Calculated properties

r2SCAN meta-GGA run on intermetallic CoSn(0001) slab in P6/mmm finished: E_vac − EF = 4.57 eV
r2SCAN meta-GGA run on tungsten nitride (W7N) in I4/m, (3 1 6) surface plane finished: E_vac − EF = 4.34 eV